Computed values

crystal  space group  system  method  remark  result
2H-MoS2  P63/mmc  F on S's site next to interstitial H, 2H polytype, at the measured lattice, charge 0, atom: S with 3 Mo at 2.39 to 2.41 Å, 3.7 Å from the defect  r2SCAN ΔSCF  such values missed their lab check, which had only other elements  S 2p core-level shift relative to the perfect crystal -0.14 eV; S 2p BE shift due to initial-state effects, relative to the perfect lattice -0.13 eV; core-hole screening component of the sulfur 2p XPS chemical shift vs. the defect-free crystal -0.01 eV
non-crystalline In–Ga–Zn oxide with [In]:[Ga]:[Zn] = 2:1:1  -  In atom (bonded to 5 O; to 6 O without the defect; 2.73 Å from the defect) at an O vacancy holding one H (charge -1; as H on metal; the missing O was bonded to 3 In and 1 Zn; nearest metals Zn at 1.8 Å, In at 2.2 Å, In at 2.7 Å, In at 2.8 Å and In at 3.4 Å)  LAK on r2SCAN geometries  such values missed their lab check, which had only other elements; a learned potential made the glass; it may ionize in a larger cell; metals trap two of the electrons, and in HSE06 such forms are almost never as stable as charge +1  ¹¹⁵In quadrupolar coupling constant C_Q -143 MHz
amorphous In-Ga-Zn oxide (In:Ga:Zn = 5:1:3)  -  Zn atom (bonded to 4 O; 3.76 Å from the defect) at an O vacancy (charge +2; the missing O was bonded to 3 In and 1 Ga; nearest metals In at 2.3 Å, In at 2.3 Å, Ga at 2.5 Å, In at 2.6 Å and In at 3.4 Å)  r2SCAN  such values missed their lab check; a learned potential made the glass  ⁶⁷Zn NMR quadrupolar coupling parameter C_Q -25.7 MHz; quadrupolar asymmetry parameter ηQ 0.72
the first transition state in the aqueous cleavage of the Si-N bond of Si(NHSiH3)2F-NHSiH3 (a cluster model of silicon nitride) by H3PO4 with H3O⁺  -  3 further explicit waters, etchant at 1 mol/L, its parts already together, associative path; at this point: Si-O forms  ωB97M-V/SMD//B3LYP-D4  -  Wiberg bond order (WBO) of the silicon–nitrogen bond to the leaving group 0.55; q_IAO(central Si) 1.88 e; IAO charge on the leaving N -0.95 e; WBI(Si–O, forming) 0.04
S replacing Si at the coincidence-lattice interface between Si-terminated CoSi2(111) and β-Si3N4(0001)  -  one solute atom per 0.49 nm², matched at 4:1 surface cells, rotated by 0°, Si3N4 strained by -1.2% and -1.2%  PBEsol  not checked against measurements; an idealized interface, with no sites tried inside the Si3N4  segregation energy at the most stable site, relative to a substitutional site in bulk CoSi2 (negative = favorable segregation) -0.07 eV
the aqueous equilibrium [Cu(CH2N5)(H2O)5]⁺ + CH2N5⁻ ⇌ [Cu(CH2N5)2(H2O)3] + 2 H2O  -  ligand, in any protonation state: 5-aminotetrazolate  r2SCAN-D4/SMD//B3LYP-D4 with 12 explicit outer waters  the same calculation in ωB97M-V/SMD missed its lab check; the method's mean absolute error on like measurements is 1.9 log units; a structure keeps a stray imaginary mode  binding constant expressed as log10 K at 25 °C 3.4
hydroxylated (-111)-oriented monoclinic HfO2 surface with 2.3 × 10¹⁴ terminal and 2.3 × 10¹⁴ bridging OH per cm²  -  band of the O-H stretch of OH bonded to Hf (one mode per cell) at the reacting site before the step O-H* + Hf(OMe)4 → O-Hf(OMe)3* + MeOH, 1.3 nm² cell  rev-vdW-DF2  such values missed their lab check in r2SCAN+rVV10  harmonic vibrational frequency 3684 1/cm
3C-SiC (space group F-43m) doped with 1.8×10²¹ cm⁻³ B occupying 3.7% of the C sites  -  periodic array of neutral dopants, at the undoped r2SCAN lattice, no spin-orbit coupling  LAK on r2SCAN geometries  not checked against measurements; its carriers are neither clearly free nor bound; the valence band edge is ill-defined  doping-induced shift of the lowest level of the split valence band edge (minority spin) -0.293 eV; spectral weight of the lowest sublevel of the split VB edge for minority spin 45 %; energy shift on doping of the second-lowest component of the split valence band maximum in the minority-spin channel 0.537 eV; minority-spin spectral weight carried by the second-lowest level arising from the splitting of the valence band maximum (VBM) 53 %
neutral P atom interacting with a neutral Se atom in vacuum  -  lowest electronic state found, spin-unrestricted  scalar-relativistic r2SCAN  -  total spin squared ⟨S²⟩ at an interatomic distance of 1.8 Å 0.76; total spin squared ⟨S²⟩ at an interatomic distance of 2 Å 0.76
amorphous indium zinc oxide with an atomic In:Zn ratio of 2:1  -  In atom (bonded to 5 O; 3.50 Å from the defect) (the lower in coupling of 2 such) at interstitial H (charge -1; as H on metal; nearest metals Zn at 1.6 Å, Zn at 1.7 Å, In at 3.0 Å, Zn at 3.3 Å and In at 3.4 Å)  HSE06 on r2SCAN geometries  such values missed their lab check, which had only other elements; a learned potential made the glass; usually not the lowest form at this charge  ¹¹⁵In quadrupolar coupling constant C_Q 289 MHz
the reaction NiHCl* + H* → NiCl* + H2* on Al/Ni-terminated NiAl(110)  -  -  harmonic transition-state theory on rev-vdW-DF2  this method missed its lab check on barriers  log10(kf/s⁻¹) at 200 °C, per site at unit coverages 1.3; log10(kf/s⁻¹) at 300 °C, per site at unit coverages 3.4; log10(kf/s⁻¹) at 400 °C, per site at unit coverages 4.9; log10 of the reverse rate constant in s⁻¹ at 300 °C, per site at unit coverages 6.1
rhombohedral Sb2Te3  R-3m  Ti interstitial (Ti_i)  r2SCAN+rVV10  this charge state isn't settled  nearest-neighbor Ti-Te distance (charge state +2) 2.83 Å; nearest-neighbor Ti-Te distance (charge state +1) 2.74 Å
gas-phase dissociative electron attachment e⁻ + Ge(SMe)4 → Ge(SMe)3⁻ + SMe  -  -  PBE0-D3(BJ)//ωB97X-D3(BJ)  not checked against measurements  0 K thermochemical threshold energy 0.51 eV
gaseous MnOF⁺  -  cation of: fluorooxomanganese  ωB97M-V//ωB97X-D3(BJ)  spin-contaminated  GS spin multiplicity 4
the asymmetric 26.5° grain boundary (7 -12 4)/(-13 -6 2) (Σ19) in fcc Cu  -  -  r2SCAN  not checked against measurements; may depend on the cell's size  γGB 1 J/m^2
amorphous Ga-Zn oxide (Ga:Zn = 5:1)  -  O atom (bonded to 2 Ga and 1 Zn; 2.80 Å from the defect) at an O vacancy (charge +2; the missing O was bonded to 3 Ga and 1 Zn; nearest metals Ga at 2.1 Å, Ga at 2.3 Å, Ga at 2.8 Å, Zn at 2.9 Å and Ga at 3.1 Å)  LAK on r2SCAN geometries  such values missed their lab check; a learned potential made the glass; includes a lasting rearrangement of the glass  ¹⁷O quadrupole coupling constant (C_Q) 5.08 MHz
anatase (TiO2)  -  Ti-site Cu (CuTi), charge +1, spin 2, about Cs symmetry  HSE06  a lower, rearranged state exists  summed spin population Σρ(Cu) 1.09 electrons; summed spin population Σρ(O) 2.98 electrons; summed spin population Σρ(Ti) -0.07 electrons
β-Si3N4  -  Si-site Sn (SnSi), net spin 1 μB at charge -1 and 0 μB at charge -2  HISS  one charge is never the lowest (negative U); it has rearranged away from the named sites; this method missed its lab check  (-1/-2) CTL above the VBM 4.01 eV; (-1/-2) CTL below the CBM 2.61 eV
bare Mo(110)  -  bis(cyclopentadienyl)dihydridomolybdenum adsorbed on a full inhibitor layer of acetylacetone (enol) (bound by Hacac → C5H7O2* + ½ H2; 3.3 per nm²), 1.54 nm² cell  r2SCAN+rVV10  -  smallest adsorbate–inhibitor H–H separation 2.19 Å; z(Mo, precursor) − z(top heavy atom, undisturbed layer) 3.0 Å; net Bader charge of the adsorbed molecule 0.00 e
OH-terminated α-cristobalite SiO2(101) bearing 4.9 single Si–OH groups per square nanometer  -  Hf atom (in C5H7HfO2; bonded to 2 O and 5 C, and to O of the surface) of the adsorbed product of the step O-Hf(C5H5)(NMe2)(OH)* + H2O → O-Hf(C5H5)(OH)2* + HNMe2 (earlier: HfCp(NMe2)3 binds at O-H and loses NMe2 as HNMe2, then H2O replaces the grafted group's NMe2 with OH, releasing HNMe2), coverage 0.61 per nm²  r2SCAN ΔSCF on r2SCAN+rVV10 geometries  not checked against measurements; the product may have lower forms; less sure for a transition metal in a compound  hafnium 4f7/2 binding energy minus that of hafnium bonded to 3 nitrogen and 5 carbon atoms in gaseous HfCp(NMe2)3 1.94 eV; initial-state part of the Hf 4f7/2 shift (relative to Hf bonded to 3 N and 5 C in gaseous HfCp(NMe2)3) 1.93 eV; final-state (screening) part of the Hf 4f7/2 shift (relative to Hf bonded to 3 N and 5 C in gaseous HfCp(NMe2)3) 0.01 eV
isolated Zr atom on substrate-free 1H-WS2 single layer with a through-thickness S divacancy, one S atom missing from each face at the same lateral site  -  -  r2SCAN+rVV10  not checked against measurements  barrier to cross the sheet from its landing position 4.96 eV
orthorhombic HfSi  Pnma  missing Hf atom (VHf)  PBEsol + dilute-defect thermodynamics with r2SCAN vibrations  the same calculation in r2SCAN missed its lab check on diffusion in compounds  log₁₀ of the thermal-equilibrium defect concentration per lattice site at 400 °C at exact stoichiometry -17.0; log10 of the equilibrium defect concentration per lattice site at 400 °C with 0.2 at.% excess Hf -31.7; log10 of the equilibrium defect concentration per lattice site at 400 °C with 0.2 at.% excess Si -8.1
amorphous InGaZnO4 (cooled at 3 K/ps)  -  In atom (with a share of the trapped electrons; neighbours O at 2.13, 2.23, 2.38 and 2.46 Å; nearest metal Ga at 3.14 Å; 3.99 Å from the defect) at interstitial H (charge -1; as a hydroxyl; nearest metals Zn at 2.4 Å, Ga at 2.5 Å, In at 2.6 Å, In at 2.7 Å and Zn at 3.0 Å)  r2SCAN  a learned potential made the glass; it may ionize in a larger cell; metals trap two of the electrons, and in HSE06 such forms are almost never as stable as charge +1; includes a lasting rearrangement of the glass  defect-induced increase in the s-electron population of the atom's sphere 0.26
solution-phase oxidation by HO2⁻ of the Ge–Sn linkage in GeH2(OH)–SnH3 (a cluster mimicking GeSn, with water as solvent)  -  3 further explicit waters, etchant at 1 mol/L, an alternative to the lowest path found, multistep oxidation  LC-ωPBE-D3(BJ)/SMD//B3LYP-D4  this method missed its lab check; rough, as a constrained structure stands in for a saddle  Gibbs free energy of activation ΔG‡ at 25 °C for the greatest climb from the reactants or any previously reached minimum 103.0 kJ mol⁻¹